A boron-for-oxygen substitution (B_O) in MgO (neutral defect with 3 unpaired electrons) was studied in HSE06, where its on-site force constant of B (in any direction) equals 14.0 eV/Å².